Al4Sb3As (space group No. 215), Al-site Zr, alloy with ordered site occupancies by r²SCAN+rVV10 => zirconium Bader net charge at a total defect charge of +1 1.65 e